Calculated properties

MoPd8 (I4/mmm), (110) surface, 17.4 Å film
functional: DFT-r2SCAN
workfunction: 4.79 eV

Sc3Ru2IrAl3 (P-62m), (10-10) surface, 17.6 Å film
functional: DFT-r2SCAN
workfunction: 3.40 eV

(001) TiPd8 surface (I4/mmm), d_slab = 5.8 Å
functional: MS-PBEl
workfunction: 4.64 eV

Sr2Au2Bi, (110) film, about 14 Å thick (on the ordered crystal's own axes), with Ba for the outermost Sr
functional: HISS
remark: doubtful
workfunction: 1.91 eV

SrRuAgP (P4/nmm), (100) surface, 6.0 Å film
functional: DFT (LDA)
workfunction: 3.99 eV

(010) Sc3Cu surface (Pnma), d_slab = 4.3 Å
functional: HISS
remark: doubtful
workfunction: 3.13 eV

(11-20) ScCu4P2 surface (R-3m), d_slab = 5.9 Å
functional: DFT-PBEsol
workfunction: 4.67 eV

(110) Pt4Pd4Bi surface (I4/mmm), d_slab = 12.0 Å
functional: DFT-PBEsol
workfunction: 5.50 eV